| compound | symmetry | system | theory | remark | result |
|---|---|---|---|---|---|
| amorphous Ga2O3 | - | O atom (bonded to 3 Ga at 1.85 to 2.08 Å), defect-free, quenched sample 1 | r2SCAN | such values missed their lab check; a learned potential made the glass | quadrupole coupling C_Q of ¹⁷O 4.35 MHz; field-gradient asymmetry η 0.51 |
| clean tungsten (110) surface | - | reaction MoOCl4 → MoOCl3* + Cl* at a full inhibitor layer of butylphosphonic acid (bound by BuPO3H2 → PC4H10O3* + ½ H2; 5.4 per nm²), in-plane cell area 1.48 nm² | r2SCAN+rVV10 | not checked against measurements; the inhibitors move aside, over an unknown barrier; the top may be a constrained point on the way into the layer | transition-state energy (relative to the separated reactants) -1.12 eV |
| O vacancy near the interface of SiO$_2$ on the ±c polar faces of 4H-SiC | - | 4.0 Å into the amorphous SiO$_2$ from interface 1, the Si face (0001) of 4H-SiC against SiO$_2$, site bonded to 2 Si | HISS | one site in one model; a nearby site is lower; a lower state of another sort isn't counted; the same calculation in HSE06 missed its lab check | effective correlation energy U (charge +1) 0.18 eV |
| pristine (100) surface of TiN | - | HfCl4 adsorbed, in-plane cell area 1.16 nm² | transition-state theory on r2SCAN+rVV10 | not checked against measurements | Arrhenius activation energy of molecular desorption (250 °C) 3.56 eV; log10 of the prefactor of molecular desorption in s⁻¹ (250 °C) 18.3; log10 of the rate constant of molecular desorption in s⁻¹ (150 °C) -24.1; log10 of the rate constant of molecular desorption in s⁻¹ (250 °C) -16.0; log10 of the rate constant of molecular desorption in s⁻¹ (350 °C) -10.5; log10 of the rate constant of molecular desorption in s⁻¹ (450 °C) -6.6 |
| amorphous Al2O3 with 7.2 OH per nm² | - | reaction O-H* + MoO2Cl2 → O-MoO2Cl* + HCl at a full inhibitor layer of CF3COOH (bound by CF3COOH + OH* → C2O2F3* + H2O; 3.6 per nm²), 1.11 nm² cell, gas at 10 Pa | transition-state theory on ωB97M-V//r2SCAN+rVV10 | not checked against measurements; an unconfirmed saddle; one patch of a glass that a learned potential made; other bonds change too; the slab has a lower form; with estimated vibrations | log10 of the net rate per site in s⁻¹, ignoring competing reactions (250 °C) -7.8; log10 of the net rate per site in s⁻¹, ignoring competing reactions (400 °C) -6.2; log10 of the net rate per site in s⁻¹, ignoring competing reactions (550 °C) -5.2 |
| monoclinic (P21/c) Hf0.5Zr0.5O2 with Ti on 6.25% of the cation sites | - | clamped to the polar phase's (111) plane at -2% biaxial strain, in its own lowest orientation, one quasi-random Hf15Zr15Ti2O64 cell | HSE06 on r2SCAN+rVV10 geometries | not checked against measurements; the monoclinic phase is strongly distorted | highest filled level relative to the polar Pca21 film's (aligned at the anions) -0.16 eV; lowest empty level relative to the polar Pca21 film's (aligned at the anions) 0.13 eV |
| lone Ta atom on a substrate-free pristine 1H-MoSe$_2$ single layer | - | - | rev-vdW-DF2 on r2SCAN+rVV10 geometries | not checked against measurements; the top is a crossing of two electronic states; a trap on the path costs more to leave; the highest hop lies on one face, not in the crossing | barrier to pass through the sheet from where it lands 0.23 eV |
| oxygen vacancy in amorphous In–Ga–Zn–O (In:Ga:Zn = 2:1:3) | - | electron chemical potential at the CBM, ½O$_2$ as the reservoir | HSE06 (relaxed in HSE06) | a learned potential made the glass; not checked against measurements | standard deviation over sites of the formation energy (charge +2) 0.65 eV |
| magnesia | Fm-3m, No. 225 | Zr at the Mg position (ZrMg), most stable configuration of each charge state | HSE06 | the supercell may bias an open shell's anisotropy; not checked against measurements | slope of the formation energy with tensile biaxial strain in the (001) plane (charge 0, minimum over orientations) -162 meV/%; slope of the formation energy with tensile biaxial strain in the (001) plane (charge 0, maximum over orientations) -115 meV/%; slope of the formation energy with tensile strain under uniaxial stress along [110] (charge 0, minimum over orientations) -77 meV/%; slope of the formation energy with tensile strain under uniaxial stress along [110] (charge 0, maximum over orientations) -55 meV/% |
| monoclinic (P21/c) Hf0.5Zr0.5O2 with Al on 3.12% of the cation sites, Y on 3.12% of the cation sites and compensating vacancies on 1.56% of the O sites | - | stress-free, one quasi-random Hf15Zr15AlYO63 cell | HSE06 on r2SCAN+rVV10 geometries | not checked against measurements | highest filled level relative to the polar Pca21 phase's (aligned at the anions) -0.02 eV; lowest empty level relative to the polar Pca21 phase's (aligned at the anions) 0.08 eV |
| Ge$_3$Y | Cmcm, No. 63 | DFT-r2SCAN optimised structure, c$_0$ < a$_0$ < b$_0$ | PBEsol + Boltzmann transport with a constant mean free path | not checked against measurements | transverse orbital magnetoresistance Δρ/ρ (averaged over three axes, with field times mean free path at 100 T nm) 3.3 %; transverse orbital magnetoresistance Δρ/ρ (averaged over three axes, with field times mean free path at 1000 T nm) 64 %; longitudinal orbital magnetoresistance Δρ/ρ (averaged over three axes, with field times mean free path at 100 T nm) 1.7 %; longitudinal orbital magnetoresistance Δρ/ρ (averaged over three axes, with field times mean free path at 1000 T nm) 29 % |
| one adsorbed Rh atom at an A-type step (square microfacet) of Rh(111) with an alternating Rh–In step edge | - | - | transition-state theory on r2SCAN+rVV10 with PBEsol's prefactor | this method missed its lab check on barriers; the program warned about an electronic state; the slab's magnetism may be an artefact; the added element's arrangement is assumed | rate per path of descending the step by a hop (25 °C) 0.0019 s⁻¹; rate per path of descending the step by a hop (100 °C) 1.9 s⁻¹; rate per path of descending the step by a hop (250 °C) 5200 s⁻¹; rate per path of descending the step by a hop (400 °C) 420000 s⁻¹ |